Formula, Space group, Functional, Remark, ΔHf [eV/atom]
In2Al4As5Sb, P3m1, r2SCAN meta-GGA, -, -0.45
Nb₃Se₄, "P6₃/m, #176", r2SCAN meta-GGA, -, -1.03
GeSb₂Se₄, "I4̄m2, #119", DFT (PBEsol), -, -0.17
Cu₂LaMg, "Fm3̄m, #225", r2SCAN meta-GGA, -, -0.11
AlBa₆BiSb, "P6̄, #174", SevenNet-0 (machine-learned potential), doubtful: it relaxed to a cell whose proportions differ from the given one's by over 8%, -0.71
CsO₄PRb₂, "I4̄2m, #121", r2SCAN meta-GGA, -, -2.34
Au₂GaRhSc₄, "R3̄m, #166", DFT (PBEsol), -, -0.81
NbO₈V₃, "P2/m, #10", DFT (PBEsol), -, -2.54